crystal & symmetry & case & functional & remark & result \\
\hline
4H-SiC & - & substitutional Ru impurity at the Si site, 4H polytype, charge +1, spin 1/2, on the hexagonal site of Si, about C1 symmetry, nucleus: Si with 4 C at 1.87 to 1.92 Å, 3.1 Å from the atom with the most spin & HSE06 & sensitive to the k-mesh & atomic spin population (Voronoi partitioning) 0.018 electrons; spin-up minus spin-down s occupation in the atom's PAW sphere 0.004 electrons; p contribution to the site's PAW-sphere spin magnetisation 0.011 electrons; d-orbital spin population in the atom's PAW sphere 0.002 electrons \\
Cu(C2H5) adsorbed on Al/Cu-terminated θ-CuAl2(101) & - & - & RPBE//rev-vdW-DF2 & the same calculation in rev-vdW-DF2 missed its lab check & formation energy E_f with respect to solid copper and gaseous CH₄ and H₂ 1.72 eV \\
elementary step CH₃C(CH)CH₃* → CH₃C(C)CH₃* + H* at the Al/Ru-terminated (110) surface of RuAl & - & - & optB88-vdW//rev-vdW-DF2 & not checked against measurements & reaction energy with each species adsorbed separately -0.44 eV \\
Os & P6₃/mmc, No. 194 & substitutional Ni atom & r2SCAN & - & Bader charge on Ni 0.14 e; local magnetic moment on Ni 0 Bohr magnetons; Ω_rel -2.6 Å3; d_min(Ni-Os) 2.67 Å \\
In-Ga-O in the amorphous phase (In:Ga at. ratio 2:1) & - & In atom (bonded to 6 O at 2.13 to 2.43 Å), defect-free quenched configuration #8 & LAK on r²SCAN geometries & such values missed their lab check, which had only other elements; a learned potential made the glass & ¹¹⁵In NMR quadrupolar coupling parameter C_Q 245 MHz \\
a single Rh adatom on Al(111) & - & including any reaction with the surface & PBEsol & the same calculation in r2SCAN+rVV10 missed its lab check; it reacts with the surface, and a lower structure may well be missing & single-atom adsorption strength relative to the gas-phase atom (higher = more strongly bound) 7.81 eV \\
MgO & Fm3̄m, No. 225 & substitutional Ga impurity at the Mg site neighboring a vacancy on the O sublattice, charge 0, spin 1/2, about C4v symmetry, nucleus: Mg with 5 O at 2.06 to 2.11 Å, 2.86 Å from the atom with the most spin, mean of 4 alike & PBEsol on HSE06 geometries & the isotropic part lacks core polarization & A_iso(²⁵Mg) -7.20 MHz; ²⁵Mg axial hyperfine parameter b (A∥ = a + 2b) -0.71 MHz \\
α-cristobalite SiO2(101) with 4.9 single silanols per nm² & - & band of the rock of CH3 bonded to C (mixed with the rock of CH2 bonded to C and N; the 2nd highest in wavenumber of 3 such; one mode per cell) at the reacting site after the step O-H* + SiMe3(NEt2) → O-SiMe2(NEt2)* + CH4, 1.6 nm² cell & rev-vdW-DF2 & such values missed their lab check in r2SCAN+rVV10; the product may have lower forms & harmonic normal-mode frequency 1111 cm^-1 \\
(110) face of GaAs with no preadsorbed species & - & etch step (*As)2(*AsH)GaF → the surface without it + GaF(g) (GaF leaving; once the site has reacted with 1 HF), in-plane cell area of 1.35 nm² & r²SCAN+rVV10 & not checked against measurements & ΔEr (final state: separated products) 2.73 eV; desorption energy E_des of the volatile product 1.05 eV \\
cyclo[C(CH₃)CHCCHCH] on Al-terminated D0₂₃-type ZrAl₃(110) & - & - & RPBE//rev-vdW-DF2 & the same calculation in rev-vdW-DF2 missed its lab check & ΔE_form (ref. CH₄(g) and H₂(g)) 7.28 eV \\
amorphous-phase Ir₅₀Ti₅₀ & - & melt-quench model & PBEsol & a learned potential made the glass & N(EF) 0.78 states/(eV atom) \\
addition reaction Mo((CH₃)₃CN)2(N(CH₃)₂)2 + SiH₄ → Mo((CH₃)₃CNH)((CH₃)₃CN)(N(CH₃)₂)2(SiH₃) in the gas phase & - & - & transition-state theory with Eckart tunneling on PBE0-D3(BJ)//ωB97X-D3(BJ) & not checked against measurements; may be far slower at low pressure & common logarithm of the high-pressure limiting rate coefficient in cm³ molecule⁻¹ s⁻¹ at 100 °C -35.7; common logarithm of the high-pressure limiting rate coefficient in cm³ molecule⁻¹ s⁻¹ at 200 °C -31.0; common logarithm of the high-pressure limiting rate coefficient in cm³ molecule⁻¹ s⁻¹ at 300 °C -27.9; common logarithm of the high-pressure limiting rate coefficient in cm³ molecule⁻¹ s⁻¹ at 400 °C -25.7 \\